DFT results

Crystal & System & Theory & Remark & ¹⁷O C_Q [MHz] & EFG asymmetry parameter η \\
\hline
amorphous InGaZnO4 of low density (4.75 g/cm³) & O atom (bonded to 2 In and 1 Ga; 3.09 Å from the defect) at an O vacancy (charge 0; the missing O was bonded to 3 In; nearest metals In at 1.7 Å, In at 1.9 Å, In at 2.0 Å, Zn at 3.1 Å and Zn at 3.4 Å) & DFT-r2SCAN & such values missed their lab check; a learned potential made the glass & 3.17 & 0.59 \\